First-principles data

We ran r2SCAN ΔSCF on r2SCAN+rVV10 geometries on a surface Ir atom (bonded to 9 Ir, and to N of the adsorbate; 0.1 Å above the adsorbate-free surface's top heavy atom; one of 2 alike) beside intact adsorbed N2H4 on clean Ir(111) surface (coverage 0.98 × 10¹⁴ cm⁻²) and found that its Ir 4f7/2 binding energy (referenced to the Fermi level, calibrated to one measured line) is 60.72 eV, its iridium 4f7/2 core-electron binding energy shift (ΔCEBE) from the same level in the substrate is -0.09 eV, its Ir 4f7/2 XPS shift due to initial-state effects, measured from the substrate's own peak is -0.19 eV and its final-state (screening) contribution to the Ir 4f7/2 binding energy shift from the substrate line is 0.10 eV.